DFT results

AgInP$_{2}$Se$_{6}$ [R3, rhombohedral] by HSE06 → calculated least direct gap 1.80 eV